Experimentally, unstrained CoFe (Pm-3m) has a saturation moment per atom of 2.5 μB (0 K). Within PBEsol, CoFe in #166 (uniaxially strained by +1.5% along [0001], zero transverse strain) is found to have a magnetic moment per atom of 2.0 μ_B/atom.

ordered Ba$_{0.5}$Sr$_{0.5}$ZrO$_{3}$ in #38 (strained +1.12% in shear between [100] and [010]) was studied in HSE06@PBE, where its calculated minimum direct band gap equals 5.426 eV.